Calculated properties

Formula  Case  Theory  Remark  Result
amorphous Al₂O₃ film on amorphous SiO₂  model's 29 Al atoms bonded to four O in the amorphous Al2O3 in a stack  PBEsol on HSE06 geometries  atoms' shifts narrowly missed their lab check; one small model of the interface; the frozen core made Al's shifts 12% off in test molecules  average initial-state Al 2p core-level shift relative to the mean binding energy inside the amorphous Al₂O₃ -0.03 eV; lowest initial-state Al 2p BE shift with respect to the average line position inside the a-Al₂O₃ -0.79 eV; highest Al 2p core-level BE shift excluding final-state effects, referenced to the mean line inside the amorphous Al₂O₃ 0.51 eV
SiO₂/Al₀.₂₅Ga₀.₇₅N structure with polar interfaces  model's 16 Al atoms bonded to four N in the Al0.25Ga0.75N in a stack  PBEsol on HSE06 geometries  atoms' shifts narrowly missed their lab check; one small model of the interface; the frozen core made Al's shifts 12% off in test molecules  mean initial-state Al 2p binding energy shift relative to the average in the Al₀.₂₅Ga₀.₇₅N interior 0.00 eV; lowest initial-state contribution to the aluminum 2p chemical shift from the mean peak position inside the Al₀.₂₅Ga₀.₇₅N -0.36 eV; maximum initial-state Al 2p binding energy shift relative to the average line inside the Al₀.₂₅Ga₀.₇₅N 0.27 eV
monoclinic HfO₂(001) sandwiched between Ti₃AlC(001) electrodes  model's 4 Al atoms bonded to seven Ti and one O in the electrode in a stack  PBEsol on r2SCAN geometries  atoms' shifts narrowly missed their lab check; one small model of the interface; the stack's own moments are left out; the frozen core made Al's shifts 12% off in test molecules  mean initial-state Al 2p binding energy shift relative to the electrode-interior average 0.57 eV; minimum initial-state Al 2p core-level shift relative to the mean line inside the electrode 0.50 eV; highest Al 2p binding energy shift in the initial-state approximation, relative to the average binding energy in the electrode interior 0.68 eV